Q: What does r2SCAN meta-GGA give for VW [Imma]?
A: The charge-current spin polarization Pj (majority spin positive) is 0.0 %.

Q: What does r2SCAN meta-GGA give for SrPdP [P213]?
A: The charge-current spin polarization Pj (majority spin positive) is 0.0 %.

Q: What does r2SCAN meta-GGA give for Mn4AsP3 [Pm]?
A: The charge-current spin polarization Pj (majority spin positive) is 15 %, the ωp,min over all directions is 2.00 eV, the max. eigenvalue of the ωp tensor is 2.48 eV, the product of bulk resistivity and electron mean free path is 30.0 10⁻¹⁶ Ω m², the ρλ along the best axis is 23.4 10⁻¹⁶ Ω m² and the resistivity times electron mean free path along the axis where the product is largest is 35.5 10⁻¹⁶ Ω m².

Q: What does r2SCAN meta-GGA give for Mo8P5 [Pm]?
A: The charge-current spin polarization Pj (majority spin positive) is 0.0 %, the ωp,min over all directions is 1.69 eV, the max. eigenvalue of the ωp tensor is 4.41 eV, the product of bulk resistivity and electron mean free path is 18.9 10⁻¹⁶ Ω m², the ρλ along the best axis is 9.0 10⁻¹⁶ Ω m² and the resistivity times electron mean free path along the axis where the product is largest is 47.4 10⁻¹⁶ Ω m².

Q: What does r2SCAN+rVV10 give for Zr3NiN [Cmcm]?
A: The charge-current spin polarization Pj (majority spin positive) is 0.0 %, the rms Fermi velocity is 3.87 10⁵ m/s, the ωp,min over all directions is 2.79 eV, the product of bulk resistivity and electron mean free path is 17.6 10⁻¹⁶ Ω m², the ρλ along the best axis is 14.7 10⁻¹⁶ Ω m² and the resistivity times electron mean free path along the axis where the product is largest is 25.6 10⁻¹⁶ Ω m².

Task: estimate the r2SCAN meta-GGA result for Ca2InN [Cmcm].
Answer: charge-current spin polarization Pj (majority spin positive) 0.0 %, ωp,min over all directions 0.54 eV, max. eigenvalue of the ωp tensor 3.95 eV, product of bulk resistivity and electron mean free path 33.5 10⁻¹⁶ Ω m², ρλ along the best axis 17.2 10⁻¹⁶ Ω m² and resistivity times electron mean free path along the axis where the product is largest 486.4 10⁻¹⁶ Ω m²

Task: estimate the r2SCAN meta-GGA result for Li7Pb5 [P4/mmm].
Answer: charge-current spin polarization Pj (majority spin positive) 0.0 %, ωp,min over all directions 3.53 eV, max. eigenvalue of the ωp tensor 8.16 eV, product of bulk resistivity and electron mean free path 12.6 10⁻¹⁶ Ω m², ρλ along the best axis 9.7 10⁻¹⁶ Ω m² and resistivity times electron mean free path along the axis where the product is largest 30.9 10⁻¹⁶ Ω m²

Q: What does r2SCAN+rVV10 give for LuHf2Ru3Si3 [Amm2]?
A: The charge-current spin polarization Pj (majority spin positive) is 0.0 %, the rms Fermi velocity is 5.99 10⁵ m/s, the ωp,min over all directions is 1.44 eV, the product of bulk resistivity and electron mean free path is 20.2 10⁻¹⁶ Ω m², the ρλ along the best axis is 7.8 10⁻¹⁶ Ω m² and the resistivity times electron mean free path along the axis where the product is largest is 121.0 10⁻¹⁶ Ω m².

Task: estimate the GGA-PBEsol result for 2H-NbS2.
Answer: charge-current spin polarization Pj (majority spin positive) 0.0 %

Task: estimate the r2SCAN+rVV10 result for Ti6C3O4 [C2/m].
Answer: charge-current spin polarization Pj (majority spin positive) 0.0 %, rms Fermi velocity 4.85 10⁵ m/s, ωp,min over all directions 2.20 eV, product of bulk resistivity and electron mean free path 13.6 10⁻¹⁶ Ω m², ρλ along the best axis 9.0 10⁻¹⁶ Ω m² and resistivity times electron mean free path along the axis where the product is largest 43.4 10⁻¹⁶ Ω m²

Task: estimate the r2SCAN meta-GGA result for LuThSe4 [P4mm].
Answer: charge-current spin polarization Pj (majority spin positive) 0.0 %, ωp,min over all directions 0.75 eV, max. eigenvalue of the ωp tensor 5.04 eV, product of bulk resistivity and electron mean free path 21.8 10⁻¹⁶ Ω m², ρλ along the best axis 14.9 10⁻¹⁶ Ω m² and resistivity times electron mean free path along the axis where the product is largest 276.2 10⁻¹⁶ Ω m²

Q: What does r2SCAN meta-GGA give for Sc2BC2 [I4/mmm]?
A: The charge-current spin polarization Pj (majority spin positive) is 0.0 %, the ωp,min over all directions is 2.94 eV, the max. eigenvalue of the ωp tensor is 5.33 eV, the average ρλ product is 15.6 10⁻¹⁶ Ω m², the ρλ along the best axis is 10.5 10⁻¹⁶ Ω m² and the resistivity times electron mean free path along the axis where the product is largest is 20.6 10⁻¹⁶ Ω m².

Task: estimate the r2SCAN+rVV10 result for Sr2PtGaGe2 [Fmmm].
Answer: charge-current spin polarization Pj (majority spin positive) 0.0 %, rms Fermi velocity 5.13 10⁵ m/s, ωp,min over all directions 2.41 eV, product of bulk resistivity and electron mean free path 20.8 10⁻¹⁶ Ω m², ρλ along the best axis 16.8 10⁻¹⁶ Ω m² and resistivity times electron mean free path along the axis where the product is largest 38.8 10⁻¹⁶ Ω m²

Task: estimate the r2SCAN meta-GGA result for NaWO3 [Pm-3m].
Answer: charge-current spin polarization Pj (majority spin positive) 0.0 %, ωp,min over all directions 5.42 eV, max. eigenvalue of the ωp tensor 5.42 eV, product of bulk resistivity and electron mean free path 13.8 10⁻¹⁶ Ω m², ρλ along the best axis 13.8 10⁻¹⁶ Ω m² and resistivity times electron mean free path along the axis where the product is largest 13.8 10⁻¹⁶ Ω m²

Task: estimate the r2SCAN meta-GGA result for RaZr4S8 [R-3m].
Answer: charge-current spin polarization Pj (majority spin positive) 0.0 %, ωp,min over all directions 0.55 eV, max. eigenvalue of the ωp tensor 3.12 eV, product of bulk resistivity and electron mean free path 32.7 10⁻¹⁶ Ω m², ρλ along the best axis 22.2 10⁻¹⁶ Ω m² and resistivity times electron mean free path along the axis where the product is largest 563.2 10⁻¹⁶ Ω m²

Task: estimate the r2SCAN+rVV10 result for La4Ac2B2N7 [C2/m].
Answer: charge-current spin polarization Pj (majority spin positive) 0.0 %, rms Fermi velocity 4.10 10⁵ m/s, ωp,min over all directions 0.50 eV, product of bulk resistivity and electron mean free path 105.4 10⁻¹⁶ Ω m², ρλ along the best axis 42.8 10⁻¹⁶ Ω m² and resistivity times electron mean free path along the axis where the product is largest 678.5 10⁻¹⁶ Ω m²

Task: estimate the r2SCAN+rVV10 result for LuIrH [P4/mmm].
Answer: charge-current spin polarization Pj (majority spin positive) 0.0 %, rms Fermi velocity 8.45 10⁵ m/s, ωp,min over all directions 3.03 eV, product of bulk resistivity and electron mean free path 15.0 10⁻¹⁶ Ω m², ρλ along the best axis 6.9 10⁻¹⁶ Ω m² and resistivity times electron mean free path along the axis where the product is largest 36.9 10⁻¹⁶ Ω m²

Q: What does GGA-PBEsol give for LaCu4PO [Cmcm]?
A: The charge-current spin polarization Pj (majority spin positive) is 0.0 % and the plasma frequency spread Δωp (max − min) is 4.31 eV.

Q: What does r2SCAN meta-GGA give for TlWO3 [Pm-3m]?
A: The charge-current spin polarization Pj (majority spin positive) is 4 %, the ωp,min over all directions is 5.16 eV, the max. eigenvalue of the ωp tensor is 5.16 eV, the product of bulk resistivity and electron mean free path is 14.3 10⁻¹⁶ Ω m², the ρλ along the best axis is 14.3 10⁻¹⁶ Ω m² and the resistivity times electron mean free path along the axis where the product is largest is 14.3 10⁻¹⁶ Ω m².

Task: estimate the r2SCAN meta-GGA result for Sc3Ir [Pnma].
Answer: charge-current spin polarization Pj (majority spin positive) 0.0 %, ωp,min over all directions 1.65 eV, max. eigenvalue of the ωp tensor 1.92 eV, product of bulk resistivity and electron mean free path 36.6 10⁻¹⁶ Ω m², ρλ along the best axis 31.7 10⁻¹⁶ Ω m² and resistivity times electron mean free path along the axis where the product is largest 41.7 10⁻¹⁶ Ω m²

Q: What does r2SCAN+rVV10 give for SrPtGa6 [P4/mmm]?
A: The charge-current spin polarization Pj (majority spin positive) is 0.0 %, the rms Fermi velocity is 9.14 10⁵ m/s, the ωp,min over all directions is 3.70 eV, the product of bulk resistivity and electron mean free path is 16.0 10⁻¹⁶ Ω m², the ρλ along the best axis is 12.6 10⁻¹⁶ Ω m² and the resistivity times electron mean free path along the axis where the product is largest is 33.8 10⁻¹⁶ Ω m².

Q: What does r2SCAN meta-GGA give for ScTcB2 [Pnma]?
A: The charge-current spin polarization Pj (majority spin positive) is 0.0 %, the ωp,min over all directions is 0.83 eV, the max. eigenvalue of the ωp tensor is 1.38 eV, the product of bulk resistivity and electron mean free path is 107.6 10⁻¹⁶ Ω m², the ρλ along the best axis is 73.6 10⁻¹⁶ Ω m² and the resistivity times electron mean free path along the axis where the product is largest is 170.8 10⁻¹⁶ Ω m².

Q: What does r2SCAN meta-GGA give for CaW2O6 [R32]?
A: The charge-current spin polarization Pj (majority spin positive) is 0.0 %, the ωp,min over all directions is 5.38 eV, the max. eigenvalue of the ωp tensor is 5.47 eV, the product of bulk resistivity and electron mean free path is 13.6 10⁻¹⁶ Ω m², the ρλ along the best axis is 13.2 10⁻¹⁶ Ω m² and the resistivity times electron mean free path along the axis where the product is largest is 13.7 10⁻¹⁶ Ω m².

Task: estimate the r2SCAN meta-GGA result for Cu3Au-type Pt3Sn.
Answer: charge-current spin polarization Pj (majority spin positive) 0.0 %, ωp,min over all directions 2.36 eV, max. eigenvalue of the ωp tensor 2.36 eV, product of bulk resistivity and electron mean free path 31.9 10⁻¹⁶ Ω m², ρλ along the best axis 31.9 10⁻¹⁶ Ω m² and resistivity times electron mean free path along the axis where the product is largest 31.9 10⁻¹⁶ Ω m²

Q: What does r2SCAN meta-GGA give for Rh2BeSi [Fm-3m]?
A: The charge-current spin polarization Pj (majority spin positive) is 0.0 %, the ωp,min over all directions is 5.30 eV, the max. eigenvalue of the ωp tensor is 5.30 eV, the product of bulk resistivity and electron mean free path is 15.4 10⁻¹⁶ Ω m², the ρλ along the best axis is 15.4 10⁻¹⁶ Ω m² and the resistivity times electron mean free path along the axis where the product is largest is 15.4 10⁻¹⁶ Ω m².

Q: What does r2SCAN meta-GGA give for Ca2LaPd [Pnma]?
A: The charge-current spin polarization Pj (majority spin positive) is -1 %, the ωp,min over all directions is 1.66 eV, the max. eigenvalue of the ωp tensor is 1.84 eV, the product of bulk resistivity and electron mean free path is 34.0 10⁻¹⁶ Ω m², the ρλ along the best axis is 30.2 10⁻¹⁶ Ω m² and the resistivity times electron mean free path along the axis where the product is largest is 40.2 10⁻¹⁶ Ω m².

Task: estimate the r2SCAN+rVV10 result for Ta4BC3 [Cmcm].
Answer: charge-current spin polarization Pj (majority spin positive) 0.0 %, rms Fermi velocity 6.06 10⁵ m/s, ωp,min over all directions 2.07 eV, product of bulk resistivity and electron mean free path 13.8 10⁻¹⁶ Ω m², ρλ along the best axis 9.5 10⁻¹⁶ Ω m² and resistivity times electron mean free path along the axis where the product is largest 59.7 10⁻¹⁶ Ω m²

Task: estimate the r2SCAN+rVV10 result for Ba2AcAu3Si3 [P63/mmc].
Answer: charge-current spin polarization Pj (majority spin positive) 0.0 %, rms Fermi velocity 5.28 10⁵ m/s, ωp,min over all directions 0.59 eV, product of bulk resistivity and electron mean free path 21.8 10⁻¹⁶ Ω m², ρλ along the best axis 14.8 10⁻¹⁶ Ω m² and resistivity times electron mean free path along the axis where the product is largest 421.5 10⁻¹⁶ Ω m²

Q: What does r2SCAN+rVV10 give for Ca7Zn4Ga4 [Immm]?
A: The charge-current spin polarization Pj (majority spin positive) is 0.0 %, the rms Fermi velocity is 4.91 10⁵ m/s, the ωp,min over all directions is 1.04 eV, the product of bulk resistivity and electron mean free path is 18.5 10⁻¹⁶ Ω m², the ρλ along the best axis is 10.8 10⁻¹⁶ Ω m² and the resistivity times electron mean free path along the axis where the product is largest is 156.3 10⁻¹⁶ Ω m².

Q: What does r2SCAN meta-GGA give for LuNiIrB [P3212]?
A: The charge-current spin polarization Pj (majority spin positive) is 0.0 %, the ωp,min over all directions is 1.64 eV, the max. eigenvalue of the ωp tensor is 2.60 eV, the product of bulk resistivity and electron mean free path is 31.4 10⁻¹⁶ Ω m², the ρλ along the best axis is 18.4 10⁻¹⁶ Ω m² and the resistivity times electron mean free path along the axis where the product is largest is 48.5 10⁻¹⁶ Ω m².

Task: estimate the r2SCAN+rVV10 result for Ca7Tl2N2Te [Cmmm].
Answer: charge-current spin polarization Pj (majority spin positive) 0.0 %, rms Fermi velocity 3.22 10⁵ m/s, ωp,min over all directions 1.04 eV, product of bulk resistivity and electron mean free path 124.6 10⁻¹⁶ Ω m², ρλ along the best axis 104.3 10⁻¹⁶ Ω m² and resistivity times electron mean free path along the axis where the product is largest 200.6 10⁻¹⁶ Ω m²

Q: What does r2SCAN+rVV10 give for Sc2Mo3Si3 [I4/m]?
A: The charge-current spin polarization Pj (majority spin positive) is 0.0 %, the electron velocity at the Fermi level is 2.47 10⁵ m/s, the ωp,min over all directions is 2.08 eV, the product of bulk resistivity and electron mean free path is 25.9 10⁻¹⁶ Ω m², the ρλ along the best axis is 20.7 10⁻¹⁶ Ω m² and the resistivity times electron mean free path along the axis where the product is largest is 29.5 10⁻¹⁶ Ω m².